MnFe2Si (space group P4/mmm) (spins 120° spiral) was studied in DFT-LDA, where its average DOS within approximately ±0.4 eV of the Fermi level equals 0.972 states/eV per atom, its largest on-site spin moment equals 2.349 Bohr magnetons and its energy relative to the ferromagnetically initialized state equals 94.21 meV per Mn atom.
ordered Co2FeSi0.75Ge0.25 (space group No. 221) was studied in r2SCAN meta-GGA, where its average DOS within approximately ±0.4 eV of the Fermi level equals 0.310 states/eV per atom, its spin polarization P close to the Fermi level equals -4.63 % and its largest on-site spin moment equals 3.103 Bohr magnetons.
Within WC, Mg2GdAg (space group No. 139) is found to have an average DOS within approximately ±0.4 eV of the Fermi level of 1.183 states/eV per atom and a largest on-site spin moment of 7.136 Bohr magnetons.
ordered Hg2Se0.5S0.5 (space group No. 166) was studied in r2SCAN meta-GGA, where its average DOS within approximately ±0.4 eV of the Fermi level equals 0.293 states/eV per atom.
RhIn3 (space group No. 136) was studied in DFT-LDA, where its average DOS within approximately ±0.4 eV of the Fermi level equals 0.360 states/eV per atom.
MnFe5Ni2 (space group I4/mmm) was studied in SOGGA, where its average DOS within approximately ±0.4 eV of the Fermi level equals 1.264 states/eV per atom, its spin polarization P close to the Fermi level equals -30.96 % and its largest on-site spin moment equals 2.642 Bohr magnetons.
NbMo3Se6Te2 (space group P3m1) (+0.8% biaxial strain in the (0001) plane) was studied in v2-sregTM (remark: doubtful: the average over energy may be far from the value at the Fermi level itself, and can even change the other way), where its average DOS within approximately ±0.4 eV of the Fermi level equals 0.252 states/eV per atom.
Within DFT (PBEsol), Ta2Mo8AlNi (space group P-1) is found to have an average DOS within approximately ±0.4 eV of the Fermi level of 0.894 states/eV per atom, a Hill shear modulus of 93.50 GPa, a VRH-averaged elastic modulus E of 247.8 GPa, a Poisson's ratio (Voigt–Reuss–Hill average) of 0.325, an aggregate compressional wave velocity VP of 5.728 km/s and a transverse sound velocity vt of the polycrystalline aggregate of 2.915 km/s.